| crystal | symmetry | system | method | remark | result |
|---|---|---|---|---|---|
| the reaction Ir(EtCp)(chd)* + O* → Ir(EtCp)* + cyclo[CH(O)CHCH2CH2CHCH]* on Ir(100) | - | chd: 1,3-cyclohexadiene | optB88-vdW//rev-vdW-DF2 | this method puts whole depositions too far uphill; an adsorbed state has a lower form, perhaps behind a barrier | energy change of the surface reaction, each species adsorbed on its own -3.70 eV |
| alpha-Al<sub>2</sub>O<sub>3</sub> | - | carbon replacing aluminum next to lanthanum replacing aluminum, charge +2, spin 1/2, about C1 symmetry, nucleus: Al with 6 O at 1.84 to 1.97 Å, 3.75 Å from the atom with the most spin | HSE06 | - | Voronoi spin population of the atom 0.014 electrons; local s-channel spin population (PAW-sphere projection) 0.002 electrons; atomic p spin population ρ<sub>p</sub> (PAW sphere) 0.008 electrons; d-orbital spin population in the atom's PAW sphere 0.006 electrons |
| GaAs | F-43m | ordered alloy formed by replacing 1 out of every 8 As atoms with P, neutral Ga8As7P cell of symmetry F-43m, in shear on (111) along [11-2], other stresses relaxed | r²SCAN | - | Ga-As bond length (most elongated bond of this type) under a shear strain of 38.5% 2.586 Å; Ga-As bond length (most elongated bond of this type) under a shear strain of 42% 2.606 Å; Ga-As bond length (most elongated bond of this type) under a shear strain of 45.5% 2.624 Å; Ga-As bond length (most elongated bond of this type) under a shear strain of 49% 2.631 Å |
| amorphous In-Ga-Zn oxide (In:Ga:Zn = 10:1:1) | - | In atom (bonded to 4 O at 2.03 to 2.12 Å), defect-free, quenched sample 6 | LAK on r2SCAN geometries | such values missed their lab check, which had only other elements; a learned potential made the glass | ¹¹⁵In C_Q -229 MHz |
| interstitial H near the interface of amorphous La2O3 on amorphous SiO2 | - | 1.6 Å into the amorphous La2O3 from interface 2, bonded to 1 La + 1 O at charge +1, bonded to 4 La at charge -1 | HSE06 | one site in one model; a metastable level; includes a wider rearrangement of the stack; the H stays a proton, with its electrons on the stack's own atoms; not converged with the cell's size; its depth differs with its charge; this method missed its lab check; includes rebonding | vertical defect level above the valence band edge of amorphous La<sub>2</sub>O<sub>3</sub>, charge state -1 to 0 -0.35 eV; lattice relaxation energy following the vertical -1 → 0 transition 2.59 eV; ΔQ (0/-1) 22.1 amu^½ Å |
| the reaction SiH2I2* → SiH2I* + I* on Si-terminated TaSi2(10-12) precovered with 11.8 Si per nm² | - | 1.53 nm² cell | r2SCAN+rVV10//rev-vdW-DF2 | the same calculation in rev-vdW-DF2 missed its lab check on clean surfaces' barriers | E<sub>TS</sub> − E<sub>IS</sub>, with the adsorbed reactant as initial state 0.38 eV; activation barrier for the back reaction starting from separately adsorbed products 1.81 eV; apparent activation barrier, referenced to the gas-phase reactant -0.30 eV |
| amorphous indium gallium zinc oxide with an atomic ratio of In:Ga:Zn = 4:1:1 | - | O atom (bonded to 2 In and 1 Ga; 2.96 Å from the defect) at an O vacancy holding one H (charge +1; as H on metal; the missing O was bonded to 3 In and 1 Zn; nearest metals In at 2.2 Å, In at 2.3 Å, Zn at 2.5 Å, In at 2.6 Å and Ga at 3.3 Å) | r²SCAN | not checked against measurements; a learned potential made the glass; without the cell's charged background, about 0.2 eV higher per unit of positive charge; with the core hole its sign may differ | initial-state O 1s core-level binding energy shift relative to the O average in the defect-free film 0.09 eV; initial-state ΔBE(O 1s) vs. the same atom without the defect 0.01 eV |
| OH-covered a-HfO<sub>2</sub> with 6.7 OH nm⁻² | - | reaction O-H* + Zr(NMe2)4 → O-Zr(NMe2)3* + HNMe2 (first ligand exchange), 1.19 nm² cell | rev-vdW-DF2//r2SCAN+rVV10 | r2SCAN+rVV10 missed its lab check on barriers; no saddle was found; one patch of a glass that a learned potential made; the barrier from the intact adsorbed state is unknown | E<sub>a</sub>,overall incl. desorption (largest energy increase from any state to a later one) 0.72 eV |